Computed values

In2Nb (No. 123) was studied in r2SCAN+D3(BJ), where its calculated bandgap energy equals 0.00 eV. InCu3Mg3 (No. 166) (same cell size and shape as Mg3Rh3In) was studied in GGA-PBEsol, where its resistivity ρ at 300 K equals 7.4 micro-ohm cm. Ga5InTe4 (No. 8) was studied in MACE-MPA-0 (machine-learned potential), where its atomic volume equals 26.8 Å^3/atom. Ar (No. 223) was studied in r2SCAN+D3(BJ), where its atomic volume equals 39.6 Å^3/atom. Within r²SCAN, Al3CuW4 (No. 156) is found to have a ΔE_f of 0.20 eV/atom. Within r²SCAN, In4PAsSb2 (Pmm2) (+0.5% biaxial strain in the (001) plane) is found to have a distance from arsenic to the furthest atom in its first coordination sphere of 2.676 Å and an ε_zz (z normal to the (001) plane) of -0.542 %. MgPbTi2O6 (Pmm2) was studied in GGA-PBEsol (remark: doubtful), where its harmonic average of the effective mass of holes over crystal directions equals 1.698 mₑ. Within MS-B86bl, NbHf2C3 (No. 164) is found to have a ΔE_f of -0.88 eV/atom. PbTi8Ge3 (No. 44) was studied in HISS, where its calculated bandgap energy equals 0.00 eV. Within r²SCAN, CsCl-type LiPd (Pm-3m) (+2% biaxial strain in the (111) plane) is found to have a lowest Γ-point phonon frequency excluding acoustic modes (imaginary reported as negative) of 348.6 1/cm. ScLa4 (No. 166) (under an applied pressure of 2 GPa) was studied in HISS, where its density of states N(E) averaged over approximately E_F ± 0.2 eV equals 1.028 states/eV per atom. Within GGA-PBEsol, Al2GaInP4 (No. 38) (+1% biaxial strain parallel to (001)) is found to have an atomic volume of 21.7 Å^3/atom. Within GGA-PBEsol, AlSc2La2N5 (No. 160) is found to have an atomic volume of 13.1 Å^3/atom. Within HISS, CdAl3N (Pm-3m) (on the lattice of CdSc3N) is found to have a density of states N(E) averaged over approximately E_F ± 0.2 eV of 0.481 states/eV per atom. Within BEEF-vdW, B2 AlTi is found to have a ΔE_f of -0.28 eV/atom. Experimentally, AlTi (P4/mmm) has a formation enthalpy of -17.4 kcal/mol (298 K). Within r2SCAN+D3(BJ)-ATM, Hf2GeTiO8 (No. 35) (same cell size and shape as Hf2ZrTiO8) is found to have a lowest Γ-point phonon frequency excluding acoustic modes (imaginary reported as negative) of -77.02 1/cm, a mean electronic dielectric constant ε_∞ of 4.970 and a polarization-averaged long-wavelength refractive index of 2.229.